We ran GGA-PBEsol on Fe_Nb in cubic NbCo₂ [Fd3̄m] (1 in 8) and found that its substitutional energy is 0.7 eV.
When Ti4NO [I41md] is calculated with HSE (remark: doubtful: it includes the strain energy of another functional's geometry), the ΔEf is -1.6 eV/atom.